According to MS-PBEl, Rb at the Ba position (Rb(Ba)) in tetragonal Ba2IrO4 [I4/mmm] (1 in 10) has an electronic density of states near the Fermi level (within about 0.4 eV) of 0.492 states/eV per atom.

According to r2SCAN+SOC, a neutral missing Pd atom (v(Pd)) in orthorhombic CaPd2Sn [Pmmn] (32-atom cell) has an electronic density of states near the Fermi level (within about 0.4 eV) of 0.410 states/eV per atom.

At the vdW-DF-cx level, Ga at the Ti position (Ga(Ti)) in monoclinic ordered Zr0.5Ti0.5Se2 [P2/m] (1 in 4) shows an electronic density of states near the Fermi level (within about 0.4 eV) of 0.263 states/eV per atom.

At the r2SCAN+rVV10 level, vanadium at the Zr position in tetragonal Ni2Si2Zr [I4/mmm] (1 in 5) shows an electronic density of states near the Fermi level (within about 0.4 eV) of 0.574 states/eV per atom, a degree of spin polarisation around E_F of 0.33 %, a net spin magnetic moment per cell of 1.38 μB and a maximum spin magnetic moment on a single atom of 1.959 μB.

According to r2SCAN, Rh substituting for Si in FeSi2 [P4/mmm] (1 in 16) has an electronic density of states near the Fermi level (within about 0.4 eV) of 0.322 states/eV per atom.

At the r2SCAN level, tetragonal Ge3La2MnRh4 [P-4m2] (remark: not the ground state) shows an electronic density of states near the Fermi level (within about 0.4 eV) of 0.550 states/eV per atom, a degree of spin polarisation around E_F of -4.50 % and a maximum spin magnetic moment on a single atom of 3.989 μB.

According to PBEsol, monoclinic ordered Pd4Te0.5Se0.5 [C2] has an electronic density of states near the Fermi level (within about 0.4 eV) of 0.745 states/eV per atom.

At the MS2 level, orthorhombic Al3Ti2 [Fmmm] shows an electronic density of states near the Fermi level (within about 0.4 eV) of 0.658 states/eV per atom.